DFT results

crystal	space group	experiment	method	result
rock-salt InAs	Fm-3m	InAs (F-43m): shear modulus = 28 GPa, Young's modulus = 74 GPa, Poisson's ratio = 0.3	MACE-MPA-0 (machine-learned potential)	Hill shear modulus 26.87 GPa; Hill-averaged Young's modulus 70.61 GPa; second-order elastic constant C11 123.1 GPa; second-order elastic constant C12 33.33 GPa; second-order elastic constant C44 18.81 GPa; Poisson's ratio from the Hill-averaged bulk and shear moduli 0.314
tetragonal TaW6	I4/mmm	-	EAM (force field)	Hill shear modulus 141.6 GPa; Hill-averaged Young's modulus 365.1 GPa; second-order elastic constant C11 465.9 GPa; second-order elastic constant C12 199.8 GPa; second-order elastic constant C13 201.3 GPa; second-order elastic constant C33 462.2 GPa
trigonal ordered Cd0.5Hg0.5Se	P3m1	-	PW91	Hill shear modulus 14.05 GPa; Hill-averaged Young's modulus 38.80 GPa; second-order elastic constant C11 76.96 GPa; second-order elastic constant C12 49.29 GPa; second-order elastic constant C13 38.98 GPa; second-order elastic constant C33 79.44 GPa
trigonal ordered In0.375Ga0.375Al0.25As	P3m1	-	PET-OMat-S (machine-learned potential)	Hill shear modulus 31.07 GPa; Hill-averaged Young's modulus 78.53 GPa; second-order elastic constant C11 98.41 GPa; second-order elastic constant C12 37.63 GPa; second-order elastic constant C13 27.26 GPa; second-order elastic constant C33 117.6 GPa